Simulation summary

formula & system & theory & remark & result \\
\hline
gaseous ZnCl(OH) & name: chloro(hydroxo)zinc & binary-encounter-Bethe (BEB) theory on G0W0 levels//ωB97X-D3(BJ) & not checked against measurements & Maxwellian-averaged ionization rate coefficient at an electron temperature of 2 eV 1.2e-16 m³/s; Maxwellian-averaged ionization rate coefficient at an electron temperature of 3 eV 1.2e-15 m³/s; Maxwellian-averaged ionization rate coefficient at an electron temperature of 5 eV 9e-15 m³/s; Maxwellian-averaged ionization rate coefficient at an electron temperature of 10 eV 5.1e-14 m³/s \\
gaseous Ir(CO)2(NO) & name: dicarbonyl(nitrosyl)iridium & binary-encounter-Bethe (BEB) theory on G0W0 levels//ωB97X-D3(BJ) & not checked against measurements & Maxwellian-averaged ionization rate coefficient at an electron temperature of 2 eV 6.2e-16 m³/s; Maxwellian-averaged ionization rate coefficient at an electron temperature of 3 eV 4.1e-15 m³/s; Maxwellian-averaged ionization rate coefficient at an electron temperature of 5 eV 2.3e-14 m³/s; Maxwellian-averaged ionization rate coefficient at an electron temperature of 10 eV 1.1e-13 m³/s \\
gaseous InHBr & name: bromohydridoindium & binary-encounter-Bethe (BEB) theory on G0W0 levels//ωB97X-D3(BJ) & not checked against measurements & Maxwellian-averaged ionization rate coefficient at an electron temperature of 2 eV 5.3e-16 m³/s; Maxwellian-averaged ionization rate coefficient at an electron temperature of 3 eV 3.6e-15 m³/s; Maxwellian-averaged ionization rate coefficient at an electron temperature of 5 eV 1.9e-14 m³/s; Maxwellian-averaged ionization rate coefficient at an electron temperature of 10 eV 8.2e-14 m³/s \\
gaseous Ir(Me-amd)(C2H4)2 & name: (N,N'-dimethylacetamidinato)bis(ethylene)iridium & binary-encounter-Bethe (BEB) theory on G0W0 levels//ωB97X-D3(BJ) & not checked against measurements & Maxwellian-averaged ionization rate coefficient at an electron temperature of 2 eV 2.4e-15 m³/s; Maxwellian-averaged ionization rate coefficient at an electron temperature of 3 eV 1.4e-14 m³/s; Maxwellian-averaged ionization rate coefficient at an electron temperature of 5 eV 6.7e-14 m³/s; Maxwellian-averaged ionization rate coefficient at an electron temperature of 10 eV 2.9e-13 m³/s \\
gaseous AlO2 & name: aluminium dioxide & binary-encounter-Bethe (BEB) theory on Hartree-Fock orbitals with an ωB97M-V threshold & not checked against measurements & Maxwellian-averaged ionization rate coefficient at an electron temperature of 2 eV 1.4e-16 m³/s; Maxwellian-averaged ionization rate coefficient at an electron temperature of 3 eV 1.2e-15 m³/s; Maxwellian-averaged ionization rate coefficient at an electron temperature of 5 eV 7.5e-15 m³/s \\
gaseous AlH3(SMe2) & name: (dimethyl sulfide)trihydridoaluminium & binary-encounter-Bethe (BEB) theory on G0W0 levels//ωB97X-D3(BJ) & not checked against measurements & Maxwellian-averaged ionization rate coefficient at an electron temperature of 2 eV 4.4e-16 m³/s; Maxwellian-averaged ionization rate coefficient at an electron temperature of 3 eV 3.6e-15 m³/s; Maxwellian-averaged ionization rate coefficient at an electron temperature of 5 eV 2.3e-14 m³/s; Maxwellian-averaged ionization rate coefficient at an electron temperature of 10 eV 1.1e-13 m³/s \\
gaseous WO2H(OiPr) & name: hydrido(isopropoxo)dioxotungsten & binary-encounter-Bethe (BEB) theory on G0W0 levels//ωB97X-D3(BJ) & not checked against measurements & Maxwellian-averaged ionization rate coefficient at an electron temperature of 2 eV 2e-16 m³/s; Maxwellian-averaged ionization rate coefficient at an electron temperature of 3 eV 2.2e-15 m³/s; Maxwellian-averaged ionization rate coefficient at an electron temperature of 5 eV 1.8e-14 m³/s; Maxwellian-averaged ionization rate coefficient at an electron temperature of 10 eV 1.1e-13 m³/s \\
gaseous Ni(dmap) & name: (1-dimethylamino-2-propoxo)nickel & binary-encounter-Bethe (BEB) theory on Hartree-Fock orbitals with an ωB97M-V threshold & not checked against measurements; Hartree-Fock's electronic state differs from DFT's, so it's rougher & Maxwellian-averaged ionization rate coefficient at an electron temperature of 2 eV 1.7e-15 m³/s; Maxwellian-averaged ionization rate coefficient at an electron temperature of 3 eV 7.8e-15 m³/s; Maxwellian-averaged ionization rate coefficient at an electron temperature of 5 eV 3.4e-14 m³/s; Maxwellian-averaged ionization rate coefficient at an electron temperature of 10 eV 1.4e-13 m³/s \\
gaseous Mo(CO)5(OH2) & name: aquapentacarbonylmolybdenum & binary-encounter-Bethe (BEB) theory on G0W0 levels//ωB97X-D3(BJ) & not checked against measurements & Maxwellian-averaged ionization rate coefficient at an electron temperature of 2 eV 1.3e-15 m³/s; Maxwellian-averaged ionization rate coefficient at an electron temperature of 3 eV 7e-15 m³/s; Maxwellian-averaged ionization rate coefficient at an electron temperature of 5 eV 3.5e-14 m³/s; Maxwellian-averaged ionization rate coefficient at an electron temperature of 10 eV 1.6e-13 m³/s \\
gaseous CoMe(CO)2 & name: dicarbonyl(methyl)cobalt & binary-encounter-Bethe (BEB) theory on G0W0 levels//ωB97X-D3(BJ) & not checked against measurements & Maxwellian-averaged ionization rate coefficient at an electron temperature of 2 eV 4.6e-16 m³/s; Maxwellian-averaged ionization rate coefficient at an electron temperature of 3 eV 3e-15 m³/s; Maxwellian-averaged ionization rate coefficient at an electron temperature of 5 eV 1.7e-14 m³/s; Maxwellian-averaged ionization rate coefficient at an electron temperature of 10 eV 8.6e-14 m³/s \\
gaseous GaH(OH)2 & name: hydridodihydroxogallium & binary-encounter-Bethe (BEB) theory on G0W0 levels//ωB97X-D3(BJ) & not checked against measurements & Maxwellian-averaged ionization rate coefficient at an electron temperature of 2 eV 9.4e-17 m³/s; Maxwellian-averaged ionization rate coefficient at an electron temperature of 3 eV 9.8e-16 m³/s; Maxwellian-averaged ionization rate coefficient at an electron temperature of 5 eV 7.5e-15 m³/s; Maxwellian-averaged ionization rate coefficient at an electron temperature of 10 eV 4.3e-14 m³/s \\
gaseous AsEt & name: ethylarsenic & binary-encounter-Bethe (BEB) theory on G0W0 levels//ωB97X-D3(BJ) & not checked against measurements & Maxwellian-averaged ionization rate coefficient at an electron temperature of 2 eV 5.4e-16 m³/s; Maxwellian-averaged ionization rate coefficient at an electron temperature of 3 eV 3.5e-15 m³/s; Maxwellian-averaged ionization rate coefficient at an electron temperature of 5 eV 1.9e-14 m³/s; Maxwellian-averaged ionization rate coefficient at an electron temperature of 10 eV 8.5e-14 m³/s \\
gaseous GaH2 & name: gallium dihydride & binary-encounter-Bethe (BEB) theory on G0W0 levels//ωB97X-D3(BJ) & not checked against measurements & Maxwellian-averaged ionization rate coefficient at an electron temperature of 2 eV 3.6e-16 m³/s; Maxwellian-averaged ionization rate coefficient at an electron temperature of 3 eV 2.1e-15 m³/s; Maxwellian-averaged ionization rate coefficient at an electron temperature of 5 eV 1e-14 m³/s; Maxwellian-averaged ionization rate coefficient at an electron temperature of 10 eV 4.1e-14 m³/s \\
gaseous V(OMe)4 & name: tetramethoxovanadium & binary-encounter-Bethe (BEB) theory on G0W0 levels//ωB97X-D3(BJ) & not checked against measurements & Maxwellian-averaged ionization rate coefficient at an electron temperature of 2 eV 4.8e-16 m³/s; Maxwellian-averaged ionization rate coefficient at an electron temperature of 3 eV 4e-15 m³/s; Maxwellian-averaged ionization rate coefficient at an electron temperature of 5 eV 2.7e-14 m³/s; Maxwellian-averaged ionization rate coefficient at an electron temperature of 10 eV 1.5e-13 m³/s \\
gaseous ZrCl4(NMe3) & name: tetrachloro(trimethylamine)zirconium & binary-encounter-Bethe (BEB) theory on G0W0 levels//ωB97X-D3(BJ) & not checked against measurements & Maxwellian-averaged ionization rate coefficient at an electron temperature of 2 eV 5.2e-16 m³/s; Maxwellian-averaged ionization rate coefficient at an electron temperature of 3 eV 5.1e-15 m³/s; Maxwellian-averaged ionization rate coefficient at an electron temperature of 5 eV 3.7e-14 m³/s; Maxwellian-averaged ionization rate coefficient at an electron temperature of 10 eV 2e-13 m³/s \\
gaseous TiHF3 & name: trifluorohydridotitanium & binary-encounter-Bethe (BEB) theory on G0W0 levels//ωB97X-D3(BJ) & not checked against measurements & Maxwellian-averaged ionization rate coefficient at an electron temperature of 2 eV 3.4e-17 m³/s; Maxwellian-averaged ionization rate coefficient at an electron temperature of 3 eV 4.7e-16 m³/s; Maxwellian-averaged ionization rate coefficient at an electron temperature of 5 eV 4.6e-15 m³/s; Maxwellian-averaged ionization rate coefficient at an electron temperature of 10 eV 3.3e-14 m³/s \\